## clean adatom-covered Ge(111)-(2×2) surface, neutral In atom on Ge's site, 1.66 nm² surface cell
HSE06-D3(BJ)//r2SCAN+rVV10 results
remark: r2SCAN+rVV10 missed its lab check; may include the trapping of the dopant's carrier
segregation energy from the sixth atomic layer to an adatom's place (negative if favourable): -0.91 eV
segregation energy from the sixth atomic layer to the top atomic layer (a site that bears an adatom) (negative if favourable): -0.64 eV
segregation energy from the sixth atomic layer to the top atomic layer (a threefold site) (negative if favourable): -0.08 eV
segregation energy from the sixth atomic layer to the second atomic layer (negative if favourable): -0.36 eV
segregation energy from the sixth atomic layer to the third atomic layer (negative if favourable): -0.16 eV

## clean adatom-covered Ge(111)-(2×2) surface, neutral Sn atom on Ge's site, 1.66 nm² surface cell
HSE06-D3(BJ)//r2SCAN+rVV10 results
remark: r2SCAN+rVV10 missed its lab check
segregation energy from the sixth atomic layer to an adatom's place (negative if favourable): -0.57 eV
segregation energy from the sixth atomic layer to the top atomic layer (a site that bears an adatom) (negative if favourable): -0.32 eV
segregation energy from the sixth atomic layer to the top atomic layer (a threefold site) (negative if favourable): -0.23 eV
segregation energy from the sixth atomic layer to the second atomic layer (negative if favourable): -0.27 eV
segregation energy from the sixth atomic layer to the third atomic layer (negative if favourable): -0.13 eV